Relaxed structures from a DFT study of F at the Σ27 (115)[1-10] symmetric tilt grain boundary in fcc Cu

They can include metastable forms and reference structures, such as a clean host or a free molecule. Learned potentials proposed many of the starting structures, and made any amorphous part.

A periodic cell (215 Cu and 1 F atoms), relaxed in r2SCAN with the first 30 atoms held:
216
Lattice="7.5851 0 0 0 13.1378 0 0 0 24.9664" pbc="T T T"
Cu 0 7.559 0.283
Cu 2.528 7.559 0.283
Cu 5.057 7.559 0.283
Cu 1.264 2.945 0.716
Cu 3.793 2.945 0.716
Cu 6.321 2.945 0.716
Cu 1.264 5.498 1.005
Cu 3.793 5.498 1.005
Cu 6.321 5.498 1.005
Cu 0 10.713 0.956
Cu 2.528 10.713 0.956
Cu 5.057 10.713 0.956
Cu 1.264 12.79 1.396
Cu 3.793 12.79 1.396
Cu 6.321 12.79 1.396
Cu 1.264 6.221 23.57
Cu 3.793 6.221 23.57
Cu 6.321 6.221 23.57
Cu 0 4.144 24.01
Cu 2.528 4.144 24.01
Cu 5.057 4.144 24.01
Cu 1.264 12.067 23.961
Cu 3.793 12.067 23.961
Cu 6.321 12.067 23.961
Cu 1.264 9.514 24.25
Cu 3.793 9.514 24.25
Cu 6.321 9.514 24.25
Cu 0 0.99 24.683
Cu 2.528 0.99 24.683
Cu 5.057 0.99 24.683
Cu 1.262 8.736 2.007
Cu 3.79 8.735 2.006
Cu 6.318 8.736 2.007
Cu 0.004 1.606 2.289
Cu 2.533 1.604 2.287
Cu 5.061 1.604 2.287
Cu 2.526 4.11 2.636
Cu 5.055 4.109 2.638
Cu 7.583 4.111 2.638
Cu 2.521 6.696 2.99
Cu 5.051 6.696 2.991
Cu 7.579 6.697 2.99
Cu 1.264 10.993 3.09
Cu 3.793 10.992 3.09
Cu 6.322 10.993 3.09
Cu 1.268 0.16 3.81
Cu 3.796 0.16 3.809
Cu 6.325 0.161 3.809
Cu 2.525 9.143 4.121
Cu 5.052 9.143 4.121
Cu 7.581 9.142 4.119
Cu 1.264 2.589 4.23
Cu 3.791 2.588 4.229
Cu 6.318 2.59 4.23
Cu 1.256 5.022 4.612
Cu 3.786 5.018 4.612
Cu 6.316 5.021 4.613
Cu 1.252 7.368 5.228
Cu 3.781 7.363 5.225
Cu 6.312 7.368 5.228
Cu 2.527 11.671 5.153
Cu 5.055 11.671 5.153
Cu 7.584 11.674 5.153
Cu 2.526 0.985 5.777
Cu 5.053 0.985 5.777
Cu 7.582 0.99 5.775
Cu 2.519 3.376 6.242
Cu 5.047 3.376 6.242
Cu 7.576 3.381 6.242
Cu 1.254 9.869 6.151
Cu 3.784 9.867 6.16
Cu 6.315 9.869 6.151
Cu 2.51 5.741 6.701
Cu 5.046 5.741 6.702
Cu 7.571 5.752 6.711
Cu 1.257 12.484 7.179
Cu 3.786 12.477 7.184
Cu 6.315 12.484 7.178
Cu 2.51 8.133 7.291
Cu 5.047 8.134 7.292
Cu 7.571 8.147 7.31
Cu 1.252 1.737 7.818
Cu 3.781 1.735 7.813
Cu 6.31 1.736 7.817
Cu 2.511 10.648 8.172
Cu 5.051 10.647 8.173
Cu 7.572 10.654 8.18
Cu 1.246 4.146 8.286
Cu 3.776 4.136 8.289
Cu 6.305 4.146 8.287
Cu 3.772 6.538 8.71
Cu 1.244 6.566 8.737
Cu 6.302 6.566 8.738
Cu 2.515 0.074 9.302
Cu 5.044 0.075 9.303
Cu 7.572 0.067 9.313
Cu 1.243 8.893 9.334
Cu 3.776 8.859 9.3
Cu 6.312 8.893 9.337
Cu 2.509 2.539 9.844
Cu 5.039 2.541 9.844
Cu 7.566 2.543 9.844
Cu 1.242 11.263 10.241
Cu 3.778 11.275 10.225
Cu 6.314 11.261 10.242
Cu 2.503 5.1 10.253
Cu 5.035 5.099 10.251
Cu 7.562 5.107 10.258
Cu 1.292 7.12 11.184
Cu 3.775 7.15 11.15
Cu 6.254 7.119 11.185
Cu 2.549 9.363 11.317
Cu 5.001 9.36 11.319
Cu 1.252 0.95 11.406
Cu 3.776 0.932 11.403
Cu 6.298 0.953 11.408
Cu 1.239 3.59 11.737
Cu 3.768 3.589 11.734
Cu 6.297 3.591 11.736
F 7.58 8.824 11.702
Cu 2.501 11.926 12.225
Cu 5.051 11.925 12.226
Cu 7.57 11.994 12.223
Cu 2.516 5.549 12.701
Cu 5.03 5.549 12.7
Cu 7.565 5.547 12.699
Cu 1.234 9.936 13.24
Cu 6.306 9.933 13.243
Cu 3.771 9.956 13.292
Cu 2.505 2.342 13.369
Cu 5.032 2.344 13.369
Cu 7.561 2.35 13.374
Cu 3.775 7.473 13.638
Cu 1.25 0.268 13.826
Cu 3.774 0.254 13.811
Cu 6.298 0.27 13.826
Cu 1.261 7.373 13.759
Cu 6.288 7.373 13.756
Cu 1.247 4.387 14.47
Cu 3.774 4.372 14.463
Cu 6.3 4.387 14.47
Cu 2.49 11.439 14.732
Cu 5.047 11.439 14.734
Cu 7.56 11.44 14.725
Cu 2.504 8.948 15.196
Cu 5.046 8.948 15.196
Cu 7.568 8.947 15.199
Cu 1.241 2.114 15.506
Cu 3.769 2.107 15.503
Cu 6.297 2.114 15.507
Cu 2.533 6.338 15.642
Cu 5.024 6.338 15.642
Cu 7.57 6.335 15.658
Cu 1.236 12.949 16.247
Cu 3.766 12.94 16.235
Cu 6.298 12.948 16.247
Cu 2.514 3.933 16.63
Cu 5.04 3.932 16.631
Cu 7.57 3.932 16.634
Cu 1.244 10.549 16.726
Cu 3.775 10.544 16.714
Cu 6.306 10.549 16.726
Cu 3.782 8.099 17.15
Cu 1.255 8.099 17.157
Cu 6.308 8.099 17.158
Cu 2.512 1.468 17.589
Cu 5.035 1.468 17.589
Cu 7.565 1.471 17.593
Cu 1.259 5.715 17.792
Cu 3.786 5.713 17.797
Cu 6.311 5.715 17.793
Cu 2.512 12.203 18.265
Cu 5.038 12.202 18.265
Cu 7.568 12.204 18.27
Cu 1.256 3.225 18.716
Cu 3.781 3.228 18.716
Cu 6.309 3.226 18.715
Cu 2.521 9.816 18.732
Cu 5.046 9.815 18.732
Cu 7.575 9.815 18.734
Cu 2.527 7.418 19.19
Cu 5.052 7.418 19.191
Cu 7.582 7.417 19.19
Cu 1.251 0.738 19.69
Cu 3.778 0.737 19.691
Cu 6.306 0.737 19.691
Cu 2.525 4.989 19.843
Cu 5.056 4.988 19.843
Cu 7.583 4.987 19.839
Cu 1.256 11.52 20.344
Cu 3.783 11.519 20.344
Cu 6.311 11.52 20.344
Cu 1.263 9.083 20.736
Cu 3.791 9.082 20.738
Cu 6.318 9.083 20.736
Cu 2.522 2.528 20.795
Cu 5.049 2.529 20.794
Cu 7.578 2.528 20.793
Cu 1.27 6.662 21.167
Cu 3.799 6.661 21.17
Cu 6.327 6.662 21.167
Cu 2.521 0.088 21.941
Cu 5.049 0.088 21.94
Cu 7.577 0.089 21.94
Cu 1.262 4.366 21.897
Cu 3.791 4.366 21.896
Cu 6.321 4.366 21.897
Cu 2.525 10.651 22.326
Cu 5.054 10.651 22.326
Cu 7.582 10.651 22.326
Cu 0.004 8.153 22.679
Cu 2.532 8.153 22.68
Cu 5.061 8.153 22.68
Cu 1.261 2.123 22.931
Cu 3.79 2.123 22.932
Cu 6.317 2.123 22.931

A slab (216 Cu and 1 F atoms), relaxed in r2SCAN with the first 30 atoms held:
217
Lattice="7.5851 0 0 0 13.1378 0 0 0 37.52" pbc="T T F"
Cu 1.266 6.223 17.369
Cu 3.794 6.223 17.369
Cu 6.323 6.223 17.369
Cu 1.266 12.188 17.697
Cu 3.794 12.188 17.697
Cu 6.323 12.188 17.697
Cu 0.002 4.132 17.846
Cu 2.53 4.132 17.846
Cu 5.058 4.132 17.846
Cu 1.266 9.626 17.923
Cu 3.794 9.626 17.923
Cu 6.323 9.626 17.923
Cu 0.002 1.092 18.563
Cu 2.53 1.092 18.563
Cu 5.058 1.092 18.563
Cu 0.002 7.661 18.952
Cu 2.53 7.661 18.952
Cu 5.058 7.661 18.952
Cu 1.266 3.057 19.593
Cu 3.794 3.057 19.593
Cu 6.323 3.057 19.593
Cu 0.002 10.701 19.669
Cu 2.53 10.701 19.669
Cu 5.058 10.701 19.669
Cu 1.266 5.619 19.819
Cu 3.794 5.619 19.819
Cu 6.323 5.619 19.819
Cu 1.266 12.792 20.146
Cu 3.794 12.792 20.146
Cu 6.323 12.792 20.146
F 1.247 5.346 4.965
Cu 2.575 5.307 6.357
Cu 7.51 5.306 6.358
Cu 5.042 5.34 6.48
Cu 3.782 9.724 7.049
Cu 6.309 9.724 7.049
Cu 1.253 9.724 7.051
Cu 2.52 2.767 7.168
Cu 5.044 2.805 7.152
Cu 7.569 2.767 7.169
Cu 1.258 0.541 7.464
Cu 3.791 0.543 7.465
Cu 6.311 0.543 7.465
Cu 3.77 7.191 7.548
Cu 6.316 7.191 7.548
Cu 1.251 7.189 7.583
Cu 2.517 11.537 8.201
Cu 5.045 11.535 8.202
Cu 7.573 11.537 8.201
Cu 1.251 4.655 8.361
Cu 3.748 4.654 8.367
Cu 6.339 4.654 8.367
Cu 2.519 8.911 8.937
Cu 5.046 8.901 8.932
Cu 7.573 8.911 8.937
Cu 1.25 2.262 9.208
Cu 3.785 2.26 9.209
Cu 6.3 2.26 9.209
Cu 2.516 6.458 9.627
Cu 5.045 6.457 9.628
Cu 7.574 6.458 9.627
Cu 1.25 13.005 9.815
Cu 3.779 13.006 9.815
Cu 6.307 13.006 9.815
Cu 1.257 10.625 10.334
Cu 3.786 10.623 10.331
Cu 6.313 10.623 10.331
Cu 5.045 4.012 10.45
Cu 2.516 4.001 10.47
Cu 7.575 4.002 10.469
Cu 1.256 8.216 10.979
Cu 3.784 8.213 10.975
Cu 6.313 8.213 10.975
Cu 2.519 1.516 11.243
Cu 5.047 1.513 11.249
Cu 7.575 1.516 11.243
Cu 1.258 5.765 11.682
Cu 3.785 5.764 11.678
Cu 6.317 5.764 11.678
Cu 2.522 12.271 11.884
Cu 5.05 12.268 11.883
Cu 7.577 12.27 11.884
Cu 2.526 9.91 12.443
Cu 5.055 9.907 12.44
Cu 7.583 9.91 12.442
Cu 1.26 3.224 12.509
Cu 3.791 3.225 12.505
Cu 6.314 3.225 12.505
Cu 2.528 7.49 12.999
Cu 5.056 7.488 12.996
Cu 7.583 7.489 12.999
Cu 1.258 0.789 13.359
Cu 3.786 0.788 13.361
Cu 6.315 0.789 13.361
Cu 0 4.98 13.672
Cu 2.529 4.98 13.672
Cu 5.057 4.982 13.666
Cu 1.263 11.582 14.009
Cu 3.792 11.581 14.008
Cu 6.319 11.582 14.008
Cu 1.267 9.146 14.481
Cu 3.796 9.146 14.481
Cu 6.324 9.146 14.481
Cu 2.528 2.527 14.591
Cu 5.055 2.526 14.593
Cu 7.582 2.527 14.591
Cu 1.269 6.675 14.955
Cu 3.799 6.675 14.956
Cu 6.325 6.675 14.956
Cu 2.524 0.129 15.621
Cu 5.053 0.129 15.621
Cu 7.582 0.129 15.62
Cu 1.265 4.361 15.725
Cu 3.794 4.362 15.723
Cu 6.32 4.361 15.723
Cu 0.001 10.745 16.028
Cu 2.53 10.745 16.028
Cu 5.058 10.745 16.029
Cu 0.006 8.187 16.424
Cu 2.535 8.186 16.424
Cu 5.063 8.187 16.424
Cu 1.263 2.096 16.731
Cu 3.791 2.098 16.733
Cu 6.32 2.098 16.733
Cu 1.262 8.669 20.779
Cu 3.791 8.668 20.78
Cu 6.319 8.668 20.779
Cu 0.006 1.618 21.091
Cu 2.535 1.618 21.091
Cu 5.063 1.618 21.091
Cu 0.001 4.176 21.487
Cu 2.529 4.176 21.487
Cu 5.058 4.176 21.486
Cu 1.264 10.932 21.792
Cu 3.793 10.932 21.792
Cu 6.321 10.932 21.792
Cu 2.523 6.698 21.891
Cu 5.052 6.698 21.891
Cu 7.581 6.698 21.891
Cu 1.269 0.108 22.562
Cu 3.798 0.108 22.563
Cu 6.326 0.108 22.563
Cu 2.526 9.095 22.917
Cu 5.055 9.094 22.918
Cu 7.583 9.095 22.918
Cu 1.267 2.578 23.035
Cu 3.796 2.578 23.035
Cu 6.324 2.578 23.035
Cu 1.263 5.013 23.506
Cu 3.791 5.013 23.506
Cu 6.319 5.013 23.505
Cu 0 11.553 23.846
Cu 2.529 11.553 23.846
Cu 5.057 11.553 23.846
Cu 3.785 7.356 24.15
Cu 6.314 7.356 24.15
Cu 1.257 7.357 24.15
Cu 2.527 0.925 24.52
Cu 5.056 0.925 24.521
Cu 7.584 0.925 24.521
Cu 1.259 9.79 24.996
Cu 3.787 9.79 24.996
Cu 6.316 9.79 24.996
Cu 2.526 3.344 25.075
Cu 5.055 3.343 25.075
Cu 7.583 3.344 25.074
Cu 2.521 5.704 25.631
Cu 5.049 5.704 25.63
Cu 7.577 5.704 25.631
Cu 1.258 12.342 25.837
Cu 3.786 12.341 25.837
Cu 6.315 12.341 25.837
Cu 2.517 8.085 26.265
Cu 5.046 8.084 26.265
Cu 7.574 8.085 26.265
Cu 1.256 1.653 26.544
Cu 3.784 1.653 26.544
Cu 6.313 1.653 26.544
Cu 2.516 10.568 27.028
Cu 5.044 10.568 27.028
Cu 7.573 10.567 27.028
Cu 1.256 4.062 27.185
Cu 3.785 4.062 27.185
Cu 6.313 4.062 27.185
Cu 1.25 6.442 27.701
Cu 3.778 6.442 27.701
Cu 6.306 6.442 27.701
Cu 2.516 13.04 27.894
Cu 5.044 13.04 27.893
Cu 7.573 13.04 27.894
Cu 1.249 8.828 28.305
Cu 3.777 8.828 28.304
Cu 6.306 8.828 28.304
Cu 2.517 2.35 28.585
Cu 5.045 2.35 28.584
Cu 7.574 2.35 28.585
Cu 1.25 11.21 29.101
Cu 3.778 11.21 29.101
Cu 6.306 11.21 29.101
Cu 2.515 4.979 29.317
Cu 5.044 4.979 29.317
Cu 7.572 4.98 29.318
Cu 1.251 0.647 29.982
Cu 3.779 0.647 29.981
Cu 6.307 0.647 29.982
Cu 1.257 7.125 30.054
Cu 3.785 7.125 30.053
Cu 6.314 7.125 30.053
Cu 2.516 9.373 30.359
Cu 5.044 9.373 30.359
Cu 7.572 9.373 30.359
Cu 1.252 3.173 30.473
Cu 3.78 3.172 30.472
Cu 6.309 3.172 30.472
Cu 2.513 11.901 31.025
Cu 5.041 11.901 31.025
Cu 7.57 11.902 31.025

A slab (216 Cu and 1 F atoms), relaxed in r2SCAN with the first 30 atoms held:
217
Lattice="7.5851 0 0 0 13.1378 0 0 0 37.52" pbc="T T F"
Cu 1.266 6.223 17.369
Cu 3.794 6.223 17.369
Cu 6.323 6.223 17.369
Cu 1.266 12.188 17.697
Cu 3.794 12.188 17.697
Cu 6.323 12.188 17.697
Cu 0.002 4.132 17.846
Cu 2.53 4.132 17.846
Cu 5.058 4.132 17.846
Cu 1.266 9.626 17.923
Cu 3.794 9.626 17.923
Cu 6.323 9.626 17.923
Cu 0.002 1.092 18.563
Cu 2.53 1.092 18.563
Cu 5.058 1.092 18.563
Cu 0.002 7.661 18.952
Cu 2.53 7.661 18.952
Cu 5.058 7.661 18.952
Cu 1.266 3.057 19.593
Cu 3.794 3.057 19.593
Cu 6.323 3.057 19.593
Cu 0.002 10.701 19.669
Cu 2.53 10.701 19.669
Cu 5.058 10.701 19.669
Cu 1.266 5.619 19.819
Cu 3.794 5.619 19.819
Cu 6.323 5.619 19.819
Cu 1.266 12.792 20.146
Cu 3.794 12.792 20.146
Cu 6.323 12.792 20.146
F 7.574 9.863 5.53
Cu 2.518 5.317 6.49
Cu 5.04 5.318 6.49
Cu 7.571 5.311 6.491
Cu 1.314 9.713 6.916
Cu 6.253 9.718 6.918
Cu 3.783 9.748 7.039
Cu 2.519 2.793 7.163
Cu 5.046 2.793 7.163
Cu 7.575 2.791 7.163
Cu 1.261 0.543 7.477
Cu 3.79 0.538 7.475
Cu 6.319 0.543 7.477
Cu 3.78 7.215 7.537
Cu 1.257 7.176 7.564
Cu 6.304 7.177 7.564
Cu 2.51 11.523 8.217
Cu 5.053 11.523 8.218
Cu 7.574 11.521 8.253
Cu 1.252 4.635 8.419
Cu 3.78 4.638 8.418
Cu 6.307 4.636 8.419
Cu 2.491 8.941 8.895
Cu 5.075 8.941 8.895
Cu 7.576 8.942 8.891
Cu 1.252 2.258 9.219
Cu 3.779 2.255 9.216
Cu 6.307 2.257 9.219
Cu 2.524 6.474 9.628
Cu 5.04 6.474 9.627
Cu 7.574 6.475 9.627
Cu 1.255 13.009 9.822
Cu 3.78 13.002 9.819
Cu 6.305 13.009 9.821
Cu 1.258 10.627 10.334
Cu 3.787 10.626 10.342
Cu 6.316 10.627 10.334
Cu 2.518 3.998 10.491
Cu 5.045 3.999 10.491
Cu 7.574 3.997 10.491
Cu 3.786 8.23 10.944
Cu 1.257 8.224 10.961
Cu 6.315 8.225 10.96
Cu 2.519 1.513 11.255
Cu 5.047 1.513 11.255
Cu 7.575 1.513 11.257
Cu 1.26 5.774 11.677
Cu 3.788 5.772 11.682
Cu 6.315 5.774 11.677
Cu 2.521 12.271 11.889
Cu 5.052 12.271 11.889
Cu 7.579 12.272 11.892
Cu 2.525 9.91 12.438
Cu 5.058 9.909 12.439
Cu 7.584 9.911 12.439
Cu 1.26 3.22 12.522
Cu 3.789 3.219 12.522
Cu 6.316 3.22 12.522
Cu 0 7.495 12.989
Cu 2.531 7.495 12.987
Cu 5.055 7.495 12.987
Cu 1.258 0.788 13.372
Cu 3.787 0.787 13.368
Cu 6.315 0.787 13.371
Cu 0.001 4.986 13.666
Cu 2.529 4.984 13.669
Cu 5.059 4.985 13.669
Cu 1.263 11.581 14.013
Cu 3.792 11.58 14.009
Cu 6.32 11.581 14.014
Cu 1.267 9.147 14.479
Cu 3.796 9.146 14.474
Cu 6.325 9.147 14.479
Cu 2.528 2.527 14.599
Cu 5.055 2.527 14.6
Cu 7.584 2.527 14.6
Cu 1.271 6.679 14.949
Cu 6.326 6.679 14.95
Cu 3.798 6.679 14.951
Cu 2.525 0.128 15.626
Cu 5.053 0.128 15.627
Cu 7.581 0.129 15.628
Cu 1.265 4.365 15.723
Cu 3.794 4.364 15.723
Cu 6.324 4.365 15.723
Cu 0.001 10.744 16.031
Cu 2.531 10.744 16.029
Cu 5.057 10.744 16.029
Cu 0.007 8.186 16.424
Cu 2.535 8.188 16.422
Cu 5.063 8.188 16.422
Cu 1.264 2.1 16.736
Cu 3.791 2.1 16.737
Cu 6.32 2.1 16.736
Cu 1.263 8.667 20.78
Cu 3.791 8.667 20.781
Cu 6.32 8.667 20.779
Cu 0.007 1.618 21.092
Cu 2.535 1.617 21.091
Cu 5.063 1.617 21.091
Cu 0.002 4.175 21.488
Cu 2.53 4.175 21.487
Cu 5.059 4.176 21.487
Cu 1.265 10.931 21.791
Cu 3.794 10.931 21.792
Cu 6.322 10.931 21.791
Cu 2.524 6.697 21.891
Cu 5.053 6.697 21.891
Cu 7.581 6.697 21.893
Cu 1.27 0.107 22.563
Cu 3.799 0.107 22.563
Cu 6.327 0.107 22.562
Cu 2.527 9.094 22.918
Cu 5.055 9.094 22.918
Cu 7.583 9.094 22.917
Cu 1.268 2.577 23.036
Cu 3.796 2.577 23.035
Cu 6.324 2.577 23.036
Cu 1.264 5.012 23.507
Cu 3.792 5.012 23.506
Cu 6.32 5.012 23.506
Cu 0.001 11.551 23.846
Cu 2.53 11.551 23.846
Cu 5.058 11.551 23.846
Cu 3.786 7.356 24.15
Cu 1.258 7.356 24.151
Cu 6.314 7.356 24.15
Cu 0 0.923 24.521
Cu 2.529 0.923 24.521
Cu 5.057 0.923 24.521
Cu 1.26 9.789 24.997
Cu 3.789 9.789 24.997
Cu 6.317 9.789 24.997
Cu 2.528 3.342 25.075
Cu 5.056 3.342 25.076
Cu 7.584 3.342 25.075
Cu 2.522 5.703 25.631
Cu 5.05 5.703 25.631
Cu 7.579 5.703 25.631
Cu 1.26 12.34 25.837
Cu 3.788 12.34 25.837
Cu 6.316 12.34 25.837
Cu 2.519 8.083 26.265
Cu 5.047 8.083 26.265
Cu 7.575 8.083 26.265
Cu 1.258 1.651 26.544
Cu 3.786 1.651 26.545
Cu 6.314 1.651 26.544
Cu 2.517 10.566 27.029
Cu 5.046 10.566 27.029
Cu 7.574 10.566 27.029
Cu 1.258 4.061 27.185
Cu 3.786 4.06 27.186
Cu 6.315 4.06 27.185
Cu 1.251 6.441 27.702
Cu 3.78 6.441 27.702
Cu 6.308 6.44 27.701
Cu 2.518 13.039 27.894
Cu 5.046 13.039 27.894
Cu 7.574 13.039 27.894
Cu 1.25 8.826 28.305
Cu 3.779 8.826 28.305
Cu 6.307 8.827 28.305
Cu 2.518 2.348 28.585
Cu 5.047 2.348 28.585
Cu 7.575 2.349 28.585
Cu 1.251 11.209 29.102
Cu 3.78 11.209 29.102
Cu 6.308 11.209 29.102
Cu 2.517 4.978 29.318
Cu 5.045 4.978 29.318
Cu 7.573 4.978 29.318
Cu 1.252 0.645 29.982
Cu 3.781 0.645 29.982
Cu 6.309 0.645 29.982
Cu 1.259 7.123 30.054
Cu 3.787 7.123 30.054
Cu 6.316 7.123 30.053
Cu 2.517 9.371 30.36
Cu 5.046 9.371 30.36
Cu 7.574 9.371 30.36
Cu 1.254 3.17 30.473
Cu 3.782 3.17 30.473
Cu 6.31 3.17 30.473
Cu 2.515 11.9 31.026
Cu 5.043 11.9 31.026
Cu 7.571 11.899 31.026

A slab (216 Cu and 1 F atoms), relaxed in r2SCAN with the first 30 atoms held:
217
Lattice="7.5851 0 0 0 13.1378 0 0 0 37.52" pbc="T T F"
Cu 1.266 6.223 17.369
Cu 3.794 6.223 17.369
Cu 6.323 6.223 17.369
Cu 1.266 12.188 17.697
Cu 3.794 12.188 17.697
Cu 6.323 12.188 17.697
Cu 0.002 4.132 17.846
Cu 2.53 4.132 17.846
Cu 5.058 4.132 17.846
Cu 1.266 9.626 17.923
Cu 3.794 9.626 17.923
Cu 6.323 9.626 17.923
Cu 0.002 1.092 18.563
Cu 2.53 1.092 18.563
Cu 5.058 1.092 18.563
Cu 0.002 7.661 18.952
Cu 2.53 7.661 18.952
Cu 5.058 7.661 18.952
Cu 1.266 3.057 19.593
Cu 3.794 3.057 19.593
Cu 6.323 3.057 19.593
Cu 0.002 10.701 19.669
Cu 2.53 10.701 19.669
Cu 5.058 10.701 19.669
Cu 1.266 5.619 19.819
Cu 3.794 5.619 19.819
Cu 6.323 5.619 19.819
Cu 1.266 12.792 20.146
Cu 3.794 12.792 20.146
Cu 6.323 12.792 20.146
Cu 2.513 5.333 6.492
Cu 5.041 5.333 6.492
Cu 7.57 5.333 6.492
Cu 1.252 9.741 7.044
Cu 3.78 9.741 7.044
Cu 6.309 9.741 7.044
Cu 2.515 2.804 7.157
Cu 5.044 2.804 7.158
Cu 7.572 2.804 7.157
Cu 1.256 0.556 7.463
Cu 3.785 0.556 7.463
Cu 6.313 0.555 7.463
Cu 1.25 7.216 7.535
Cu 3.779 7.216 7.535
Cu 6.307 7.216 7.535
Cu 2.516 11.548 8.199
Cu 5.044 11.548 8.199
Cu 7.572 11.548 8.199
Cu 1.25 4.641 8.415
Cu 3.778 4.641 8.415
Cu 6.306 4.641 8.415
Cu 2.517 8.919 8.932
Cu 5.045 8.919 8.932
Cu 7.574 8.919 8.932
Cu 1.249 2.259 9.212
Cu 3.777 2.259 9.212
Cu 6.306 2.259 9.212
Cu 2.516 6.471 9.623
Cu 5.044 6.471 9.622
Cu 7.573 6.471 9.623
Cu 1.251 13.011 9.816
Cu 3.779 13.01 9.816
Cu 6.308 13.011 9.816
Cu 1.257 10.631 10.331
Cu 3.785 10.631 10.332
Cu 6.313 10.631 10.331
Cu 2.516 3.998 10.488
Cu 5.044 3.998 10.488
Cu 7.573 3.998 10.488
Cu 1.256 8.221 10.972
Cu 3.784 8.221 10.972
Cu 6.313 8.221 10.972
Cu 2.518 1.515 11.251
Cu 5.046 1.515 11.252
Cu 7.575 1.516 11.251
Cu 1.258 5.772 11.68
Cu 3.787 5.772 11.679
Cu 6.315 5.772 11.679
Cu 2.522 12.272 11.886
Cu 5.05 12.272 11.886
Cu 7.579 12.273 11.886
Cu 2.526 9.912 12.441
Cu 5.055 9.912 12.441
Cu 7.583 9.912 12.441
Cu 1.259 3.221 12.52
Cu 3.788 3.221 12.52
Cu 6.316 3.221 12.52
Cu 2.527 7.494 12.995
Cu 5.056 7.494 12.995
Cu 7.584 7.494 12.995
Cu 1.258 0.788 13.366
Cu 3.786 0.787 13.366
Cu 6.314 0.787 13.366
Cu 0 4.984 13.67
Cu 2.529 4.984 13.67
Cu 5.057 4.984 13.67
Cu 1.264 11.582 14.01
Cu 3.792 11.582 14.01
Cu 6.32 11.581 14.01
Cu 1.267 9.147 14.481
Cu 3.795 9.147 14.48
Cu 6.324 9.147 14.48
Cu 2.527 2.526 14.598
Cu 5.055 2.526 14.598
Cu 7.583 2.526 14.598
Cu 1.269 6.677 14.953
Cu 3.797 6.677 14.953
Cu 6.326 6.677 14.953
Cu 2.524 0.129 15.625
Cu 5.053 0.129 15.625
Cu 7.581 0.129 15.624
Cu 1.265 4.363 15.723
Cu 3.793 4.363 15.724
Cu 6.322 4.363 15.724
Cu 0.001 10.745 16.029
Cu 2.53 10.745 16.029
Cu 5.058 10.745 16.029
Cu 0.006 8.187 16.424
Cu 2.535 8.187 16.424
Cu 5.063 8.187 16.424
Cu 1.263 2.099 16.735
Cu 3.792 2.099 16.736
Cu 6.32 2.099 16.736
Cu 1.263 8.668 20.78
Cu 3.792 8.667 20.782
Cu 6.319 8.667 20.782
Cu 0.006 1.617 21.091
Cu 2.535 1.618 21.09
Cu 5.063 1.617 21.089
Cu 0.001 4.176 21.488
Cu 2.53 4.177 21.488
Cu 5.058 4.176 21.49
Cu 1.265 10.932 21.791
Cu 3.794 10.932 21.791
Cu 6.321 10.931 21.791
Cu 2.525 6.699 21.893
Cu 5.053 6.698 21.889
Cu 7.581 6.699 21.893
Cu 1.27 0.108 22.561
Cu 3.798 0.107 22.562
Cu 6.326 0.107 22.561
Cu 2.528 9.096 22.919
Cu 5.055 9.096 22.923
Cu 7.583 9.097 22.919
Cu 1.267 2.578 23.033
Cu 3.796 2.575 23.034
Cu 6.324 2.576 23.034
Cu 1.263 5.014 23.505
Cu 3.791 5.015 23.508
Cu 6.322 5.016 23.508
Cu 0 11.553 23.845
Cu 2.529 11.553 23.845
Cu 5.057 11.55 23.848
Cu 1.258 7.36 24.151
Cu 3.787 7.359 24.154
Cu 6.314 7.359 24.154
Cu -0.001 0.921 24.52
Cu 2.527 0.922 24.52
Cu 5.056 0.917 24.521
Cu 1.259 9.792 24.998
Cu 3.786 9.79 25.003
Cu 6.318 9.79 25.003
Cu 2.527 3.342 25.069
Cu 5.055 3.34 25.066
Cu 7.582 3.342 25.069
Cu 0.001 5.708 25.634
Cu 2.516 5.708 25.633
Cu 5.05 5.705 25.626
Cu 1.258 12.337 25.841
Cu 3.786 12.335 25.841
Cu 6.316 12.334 25.84
Cu 2.513 8.088 26.272
Cu 5.047 8.092 26.277
Cu 7.581 8.088 26.273
Cu 3.788 1.645 26.542
Cu 6.311 1.645 26.542
Cu 1.256 1.653 26.54
Cu 2.512 10.563 27.038
Cu 5.045 10.562 27.037
Cu 7.578 10.564 27.037
Cu 1.257 4.067 27.167
Cu 3.785 4.06 27.165
Cu 6.315 4.06 27.165
Cu 3.778 6.44 27.688
Cu 6.311 6.439 27.687
Cu 1.252 6.456 27.738
Cu 2.516 13.043 27.895
Cu 5.045 13.021 27.904
Cu 7.574 13.043 27.895
Cu 1.249 8.825 28.347
Cu 3.758 8.826 28.319
Cu 6.326 8.826 28.318
Cu 2.518 2.364 28.574
Cu 5.046 2.358 28.572
Cu 7.574 2.364 28.574
Cu 1.25 11.209 29.114
Cu 3.766 11.2 29.114
Cu 6.319 11.199 29.114
Cu 2.523 4.961 29.298
Cu 5.046 4.951 29.289
Cu 7.568 4.961 29.299
Cu 1.251 0.679 29.97
Cu 3.787 0.665 29.971
Cu 6.3 0.665 29.971
Cu 3.816 7.091 30.021
Cu 6.286 7.092 30.02
Cu 1.259 7.017 30.107
Cu 5.045 9.361 30.344
Cu 2.582 9.427 30.43
Cu 7.508 9.427 30.43
Cu 1.254 3.177 30.474
Cu 3.783 3.166 30.472
Cu 6.31 3.166 30.473
Cu 5.042 11.912 31.022
Cu 2.512 11.969 31.022
Cu 7.572 11.969 31.021
F 1.249 8.411 31.63
